Simulation summary

Crystal; Case; Theory; Remark; Result
C-type Sc₂O₃; defect pair of substitutional F on the O site and substitutional F on the O site, lowest formation energy configuration for each q; HSE06 hybrid DFT; "the pair may not be bound; not checked against measurements"; "(+2/0) charge transition level above the VBM at -1.5% hydrostatic volume change 5.037 eV; (+2/0) charge transition level above the VBM at +1.5% hydrostatic volume change 5.002 eV; defect level (+2/0) above Ev with -2% biaxial strain in the (001) plane, in the energetically preferred orientation 4.953 eV; defect level (+2/0) above Ev with +2% biaxial strain in the (001) plane, in the energetically preferred orientation 4.898 eV; (+2/0) charge transition level above the VBM at -1% strain under uniaxial stress along [110], most favorable defect orientation 5.008 eV; (+2/0) charge transition level above the VBM at +1% strain under uniaxial stress along [110], most favorable defect orientation 4.988 eV"
Lu-doped polar orthorhombic HfO₂ (Pca2₁) with Lu on 6.25% of cation sites and charge-compensating vacancies on 1.56% of O sites; (001) film, -2% biaxial strain, one Hf₃₀Lu₂O₆₃ SQS; DFT-LDA; not checked against measurements; "tr(ε^S)/3 (static, relative) 19.8; static relative permittivity εr along the film normal at constant strain 20.9; ε∞ (mean) 5.11; εaa(0) at fixed strain, a being the long axis 17.5; static dielectric constant along b at fixed strain 20.9; static relative permittivity εr along the polar c-axis at constant strain 20.9"
amorphous Ga-Zn oxide (Ga:Zn = 1:5); O atom (bonded to 4 Zn at 1.90 to 2.06 Å), defect-free, quenched sample 3; HSE06 on r²SCAN geometries; "such values missed their lab check; a learned potential made the glass"; oxygen-17 quadrupolar coupling C_Q 2.27 MHz
reaction Mo(CH2CHCH2)Cp(CO)2(g) + 7 N2H4(g) → Mo(s) + CH3CHCH2(g) + 5 HCN(g) + 2 CO(g) + 9 NH3(g); -; optB88-vdW//rev-vdW-DF2; this method missed its lab check, putting depositions too far uphill; "electronic energy of reaction -1.85 eV; Gibbs reaction energy at 200 °C, all gases at 1 bar each -9.51 eV; Gibbs reaction energy at 300 °C, all gases at 1 bar each -10.92 eV; Gibbs reaction energy at 400 °C, all gases at 1 bar each -12.33 eV"